Calculated properties

Mg4Te3Se (P-43m) was studied in r²SCAN, where its formation energy equals -1.15 eV/atom.
Within vdW-DF2, Na2ThBr3Cl3 (P31m) is found to have a formation energy of -2.18 eV/atom.
Within r²SCAN, antifluorite Mg2Ge is found to have a formation energy of -0.35 eV/atom. When Mg2Ge (Fm-3m) is measured, the formation enthalpy is -115 kJ/mol.
Within HSE06, ScRu6P4 (P-6m2) (remark: doubtful: it includes the strain energy of another functional's geometry) is found to have a formation energy of -0.94 eV/atom.
Zr2TiSb (P4/mmm) was studied in HSE06 (remark: doubtful: it includes the strain energy of another functional's geometry), where its formation energy equals -0.43 eV/atom.
Within r²SCAN, Hf4AgSnN2 (P-6m2) is found to have a formation energy of -1.02 eV/atom.
Ge7S2Se2Te3 (C2/m) was studied in HSE06, where its formation energy equals -0.07 eV/atom.
Be2SnGeAs4 (I-4) was studied in WC, where its formation energy equals -0.16 eV/atom.